Calculated properties

r²SCAN gives monoclinic Pt2NiAg3 in C2/m an average Ag-site bond length (12 nearest neighbors) of 2.788 Å.